Calculated properties

Crystal  Case  Functional  Remark  Energy difference between heaped or upright and flat-lying structures (former minus latter) [eV]
clean RuAl(110) surface with an adsorbed Nb_6 cluster  before reaction with the surface  DFT-PBEsol  the same calculation in r2SCAN+rVV10 missed its lab check  0.90
clean NiAl(110) surface with an adsorbed Mn_3 cluster  before reaction with the surface  r²SCAN+rVV10  this method missed its lab check  1.28
Co_4 cluster on α-cristobalite SiO$_2$(101) (4.9 NH$_2$/nm²)  before reaction with the surface  r²SCAN+rVV10  this method missed its lab check; may include a change of the surface itself; rests on an intact structure that is metastable against reacting with the surface; the surface is metastable, as it has a lower form; the flat form isn't level  -0.52
4-atom bismuth cluster on the bare (0001) face of β-Si$_3$N$_4$  before reaction with the surface  rev-vdW-DF2  the same calculation in r2SCAN+rVV10 missed its lab check; the surface is metastable, as it has a lower form  -0.57
a 5-atom Re cluster on bare GaN(10-10)  unreacted with the surface  r²SCAN+rVV10  this method missed its lab check; a larger cell may hold a lower, longer shape  0.45
4-atom iridium cluster supported on fluorinated α-Al$_2$O$_3$(0001) at a bridging fluorine coverage of 15.3 nm⁻²  before reaction with the surface  r²SCAN+rVV10  this method missed its lab check  0.05
a 6-atom Mo cluster on bare IrO2(110)  unreacted with the surface  r²SCAN+rVV10  this method missed its lab check; may include a change of the surface itself; a larger cell may hold a lower, longer shape; rests on an intact structure that is metastable against reacting with the surface; the thin slab distorts  -0.08
a 2-atom Fe cluster on bare GaAs(110)  unreacted with the surface  HSE06+D3(BJ)//r²SCAN+rVV10  the same calculation in r2SCAN+rVV10 missed its lab check; an atom lies within the surface; rests on an intact structure that is metastable against reacting with the surface; the flat form isn't level  -0.37
Pd_5/1T-PtSe$_2$ (monolayer)  before reaction with the surface  rev-vdW-DF2  the same calculation in r2SCAN+rVV10 missed its lab check; rests on an intact structure that is metastable against reacting with the surface  0.07
Sb_5 on W(110)-(2×1)-O (0.5 ML, threefold hollow sites)  before reaction with the surface  RPBE  the same calculation in r2SCAN+rVV10 missed its lab check; the flat form isn't level  0.70
cluster of 4 Nb atoms on the clean (100) surface of distorted cubic TaN  before reaction with the surface  r²SCAN+rVV10  this method missed its lab check; rests on an intact structure that is metastable against reacting with the surface; the slab's magnetism may be an artefact; a soft, vacancy-free slab, unlike the real crystal  2.75
a 6-atom Fe cluster on bare TaC(100)  unreacted with the surface  RPBE  the same calculation in r2SCAN+rVV10 missed its lab check; a larger cell may hold a lower, longer shape  -0.01